Computed values

[r2SCAN-D4//ωB97X-D3(BJ)] gas-phase dissociative electron attachment e⁻ + Zr(OMe) → Zr⁻ + OCH3 (remark: not checked against measurements; an atom's spin-orbit lowering may be too small): thermochemical threshold energy at 0 K = 4.02 eV
[CCSD(T)//ωB97X-D3(BJ)] dissociative electron attachment to gas-phase CF2ClCF2Cl yielding CF2Cl⁻ + CF2Cl, parent molecule: 1,2-dichlorotetrafluoroethane (remark: not checked against measurements): thermochemical threshold energy at 0 K = 1.80 eV
[ωB97M-V//ωB97X-D3(BJ)] the gas-phase dissociative electron attachment e⁻ + TiCl2(OH)2 → TiCl2(OH)⁻ + OH (remark: not checked against measurements; unsure, as CCSD(T) disagrees; a structure keeps a stray imaginary mode): thermochemical threshold energy at 0 K = 2.75 eV
[B2GP-PLYP-D3(BJ)//ωB97X-D3(BJ)] dissociative electron attachment to gas-phase ScOBr yielding Br⁻ and ScO (remark: not checked against measurements): thermochemical threshold energy at 0 K = 0.90 eV
[CCSD(T)//ωB97X-D3(BJ)] gas-phase dissociative ionization e⁻ + SiF3(OiPr) → SiF2(OiPr) + F⁺ + 2 e⁻ (remark: not checked against measurements): thermochemical threshold energy at 0 K = 24.43 eV
[r2SCAN-D4//ωB97X-D3(BJ)] gas-phase dissociative electron attachment e⁻ + Hdmpd → (CH3)2CCHCCH2 + CH3⁻, parent molecule: 2,4-dimethyl-1,3-pentadiene (remark: not checked against measurements): thermochemical threshold energy at 0 K = 3.33 eV
[r2SCAN-D4//ωB97X-D3(BJ)] the gas-phase dissociative ionization e⁻ + ZrOCl2 → ZrOCl⁺ + Cl + 2 e⁻ (remark: not checked against measurements): thermochemical threshold energy at 0 K = 12.23 eV
[PBE0-D3(BJ)//ωB97X-D3(BJ)] gas-phase dissociative ionization e⁻ + ZnEt(OMe) → ZnEt⁺ + OCH3 + 2 e⁻ (remark: not checked against measurements): thermochemical threshold energy at 0 K = 10.42 eV
[B2GP-PLYP-D3(BJ)//ωB97X-D3(BJ)] the gas-phase dissociative ionization e⁻ + AlBrI → AlBr⁺ + I + 2 e⁻ (remark: not checked against measurements): thermochemical threshold energy at 0 K = 10.59 eV
[B2GP-PLYP-D3(BJ)//ωB97X-D3(BJ)] the gas-phase dissociative electron attachment e⁻ + Si(iPr)Cl3 → SiCl3 + iPr⁻ (remark: not checked against measurements): thermochemical threshold energy at 0 K = 4.03 eV
[B2GP-PLYP-D3(BJ)//ωB97X-D3(BJ)] gas-phase dissociative ionization e⁻ + SiMeCl2 → SiCl2⁺ + CH3 + 2 e⁻ (remark: not checked against measurements): thermochemical threshold energy at 0 K = 11.53 eV
[CCSD(T)//ωB97X-D3(BJ)] reaction C2H5(g) + e⁻ → CH3⁺(g) + CH2(g) + 2e⁻, parent molecule: ethyl radical (remark: not checked against measurements): thermochemical threshold energy at 0 K = 14.01 eV
[B2GP-PLYP-D3(BJ)//ωB97X-D3(BJ)] gas-phase ion-pair formation e⁻ + imidazole → C3H3N2⁺ (SMILES C1=CN=C[N]1) + H⁻ + e⁻ (remark: not checked against measurements): thermochemical threshold energy at 0 K = 13.14 eV
[CCSD(T)//ωB97X-D3(BJ)] F-atom loss on electron ionization of gaseous LuF2 (products: LuF⁺ + F + 2 e⁻) (remark: not checked against measurements): thermochemical threshold energy at 0 K = 12.84 eV
[r2SCAN-D4//ωB97X-D3(BJ)] the gas-phase dissociative electron attachment e⁻ + HNO → NH⁻ + O (remark: not checked against measurements): thermochemical threshold energy at 0 K = 4.62 eV
[CCSD(T)//ωB97X-D3(BJ)] H⁻ formation from gaseous SnH2F2 by electron-induced ion-pair dissociation, leaving SnHF2⁺ (remark: not checked against measurements): thermochemical threshold energy at 0 K = 11.33 eV